Calculated properties

Crystal; System; Theory; Remark; Thermochemical threshold energy at 0 K [eV]
electron-impact ion-pair formation from gas-phase HfCl2(NH2)2 yielding HfCl2(NH2)⁺ and NH2⁻; -; CCSD(T)//ωB97X-D3(BJ); not checked against measurements; 10.99
gas-phase dissociative ionization e⁻ + SnMe(vinyl) → Sn(vinyl) + CH3⁺ + 2 e⁻; -; r²SCAN-D4//ωB97X-D3(BJ); not checked against measurements; 12.33
gas-phase dissociative electron attachment e⁻ + As2 → As⁻ + As; parent molecule: diarsenic; PBE0-D3(BJ)//ωB97X-D3(BJ); not checked against measurements; 2.93
the gas-phase ion-pair formation e⁻ + Si2H3 → SiHSiH⁺ + H⁻ + e⁻; parent molecule: disilenyl radical; r²SCAN-D4//ωB97X-D3(BJ); not checked against measurements; 9.57
gas-phase dissociative electron attachment e⁻ + Ge(NHMe)4 → Ge(NHMe)3 + NHMe⁻; -; r²SCAN-D4//ωB97X-D3(BJ); not checked against measurements; 2.78
process e⁻ + Ni(OH) → Ni⁻ + OH (DEA, gas phase); -; B2GP-PLYP-D3(BJ)//ωB97X-D3(BJ); "not checked against measurements; the double hybrid and the other functionals disagree; spin-contaminated; an electronic state is unsure"; 1.55
gas-phase dissociative ionization e⁻ + InH2(NHMe) → InH(NHMe) + H⁺ + 2 e⁻; -; B2GP-PLYP-D3(BJ)//ωB97X-D3(BJ); not checked against measurements; 16.55
gas-phase dissociative ionization e⁻ + tfac → CH3C(O)CHCCF3⁺ (as loosely held pieces) + O + 2 e⁻; parent molecule: the neutral radical of the trifluoroacetylacetonato ligand; r²SCAN-D4//ωB97X-D3(BJ); not checked against measurements; 13.38
gas-phase dissociative ionization e⁻ + MoF5(NHtBu) → MoF5⁺ + NHtBu + 2 e⁻; -; B2GP-PLYP-D3(BJ)//ωB97X-D3(BJ); not checked against measurements; 12.45
electron-attachment-induced dissociation of gaseous BiO into O⁻ and a neutral bismuth atom; -; B2GP-PLYP-D3(BJ)//ωB97X-D3(BJ); not checked against measurements; 2.39
gas-phase dissociative ionization e⁻ + NbEtCl4 → NbCl4⁺ + C2H5 + 2 e⁻; -; ωB97M-V//ωB97X-D3(BJ); not checked against measurements; 9.39
ionizing electron–TaCl5(CO) collision in the gas phase that yields the TaCl5 cation, a neutral CO fragment and 2 free electrons; -; PBE0-D3(BJ)//ωB97X-D3(BJ); not checked against measurements; 10.58
gas-phase dissociative electron attachment e⁻ + Mg(SMe)2 → Mg(SMe) + SMe⁻; -; PBE0-D3(BJ)//ωB97X-D3(BJ); not checked against measurements; 1.35
reaction YFCl2(g) + e⁻ → YCl2⁻(g) + F(g); -; CCSD(T)//ωB97X-D3(BJ); not checked against measurements; 5.19
dissociative electron attachment to gas-phase CHClI yielding H⁻ and CClI; -; CCSD(T)//ωB97X-D3(BJ); not checked against measurements; 2.99
gas-phase ion-pair formation e⁻ + GaCl3(SMe2) → GaCl2(SMe2)⁺ + Cl⁻ + e⁻; -; PBE0-D3(BJ)//ωB97X-D3(BJ); not checked against measurements; 7.29
the gas-phase ion-pair formation e⁻ + TeOF4 → TeOF3⁺ + F⁻ + e⁻; -; B2GP-PLYP-D3(BJ)//ωB97X-D3(BJ); "not checked against measurements; a ground state's spin is unsure"; 10.71
gas-phase dissociative ionization e⁻ + IrCp(PH3) → IrCp⁺ + PH3 + 2 e⁻; -; ωB97M-V//ωB97X-D3(BJ); not checked against measurements; 8.69
dissociative electron attachment to gas-phase SiH2 yielding H⁻ and SiH; -; B2GP-PLYP-D3(BJ)//ωB97X-D3(BJ); not checked against measurements; 2.63
gas-phase dissociative ionization e⁻ + BMe2(NEtMe) → BMe(NEtMe)⁺ + CH3 + 2 e⁻; -; CCSD(T)//ωB97X-D3(BJ); not checked against measurements; 9.89
negative-ion formation pathway Al(NH2) + e⁻ → NH2⁻ + Al in the gas phase; -; CCSD(T)//ωB97X-D3(BJ); not checked against measurements; 3.64
gas-phase ion-pair formation e⁻ + SiH(NMe2) → SiH⁺ + NMe2⁻ + e⁻; -; B2GP-PLYP-D3(BJ)//ωB97X-D3(BJ); not checked against measurements; 11.47
gas-phase dissociative attachment (e + HfF3(NH3) → NH3 + HfF3⁻); -; r²SCAN-D4//ωB97X-D3(BJ); not checked against measurements; -0.11
the gas-phase dissociative electron attachment e⁻ + Sr(O2CH)2 → Sr(O2CH)⁻ + O2CH; -; PBE0-D3(BJ)//ωB97X-D3(BJ); not checked against measurements; 4.64
gas-phase dissociative attachment (e + InCl2(OH) → OH + InCl2⁻); -; r²SCAN-D4//ωB97X-D3(BJ); not checked against measurements; 0.13
gas-phase dissociative ionization e⁻ + GeCl3(NMe2) → GeCl2(NMe2)⁺ + Cl + 2 e⁻; -; B2GP-PLYP-D3(BJ)//ωB97X-D3(BJ); not checked against measurements; 11.05
process Re(O)H(g) + e⁻ → ReO(g) + H⁺(g) + 2e⁻; -; B2GP-PLYP-D3(BJ)//ωB97X-D3(BJ); "not checked against measurements; a ground state's spin is unsure; lacks the spin-orbit correction"; 16.68
the gas-phase dissociative electron attachment e⁻ + AcOtBu → OtBu⁻ + CH3CO; parent molecule: tert-butyl acetate; B2GP-PLYP-D3(BJ)//ωB97X-D3(BJ); not checked against measurements; 2.34
electron-impact ion-pair formation from gas-phase Rh(CO)(NO) yielding Rh(CO)⁺ and NO⁻; -; B2GP-PLYP-D3(BJ)//ωB97X-D3(BJ); not checked against measurements; 10.70
the gas-phase dissociative electron attachment e⁻ + MoO2Cl → MoO2⁻ + Cl; -; CCSD(T)//ωB97X-D3(BJ); "not checked against measurements; some of this molecule's thresholds have a large triples correction"; 2.53
the gas-phase ion-pair formation e⁻ + i-C3F7OCH3 → CF3CF(O)CF3⁻ + CH3⁺ + e⁻; parent molecule: heptafluoroisopropyl methyl ether; ωB97M-V//ωB97X-D3(BJ); not checked against measurements; 9.18
gas-phase dissociative ionization e⁻ + AsH2(NEtMe) → AsH2⁺ + NEtMe + 2 e⁻; -; r²SCAN-D4//ωB97X-D3(BJ); not checked against measurements; 11.65